According to PET-MAD-S 1.6 (machine-learned potential), the (11-20) surface of BiSb (R3m) (11.2 Å film) has a surface formation energy of 0.58 J/m^2. According to PBE+D3, CsKBr₂ (P4/mmm) has a volume of 37.9 Å3/atom. According to GGA-PBEsol, In3AlGa2Zn3O12 (Cm) (remark: doubtful: it includes the strain energy of another functional's geometry) has a formation energy per atom of -1.82 eV/atom. According to GGA-PBE, the Co₃Pd₂ (110) surface (I4/mmm) (7.4 Å slab) has a net magnetic moment μ of 1.25 μ_B/atom.